{"formula": "bare Cu(111) versus amorphous Si3N4 with 4.3 NH2 and 4.3 NH per nm²", "case": "initial uptake of tetrakis(tert-butoxo)hafnium after the inhibitor pyridine (100 Pa; a layer with a one-molecule gap in each cell wherever it stays), precursor at 10 Pa", "xc": "transition-state theory on rev-vdW-DF2//r²SCAN+rVV10 (no better than guessing on published processes)", "remark": "this method missed its lab check on sticking probabilities; first steps on ideal surfaces, not a film's selectivity; one patch of a glass that a learned potential made; the limits are for a further step that takes 1 s or no time; the slab has a lower form; this approach missed its lab check on selectivity; uptake on Cu(111) is rough", "lower bound on the orders of magnitude by which uptake is faster on Cu(111) than on Si3N4 at 250 °C": -3.2, "lower bound on the orders of magnitude by which uptake is faster on Cu(111) than on Si3N4 at 350 °C": -4.1, "upper limit of the log10 uptake-rate ratio Cu(111)/Si3N4 at 250 °C": -0.3, "upper limit of the log10 uptake-rate ratio Cu(111)/Si3N4 at 350 °C": 0.2}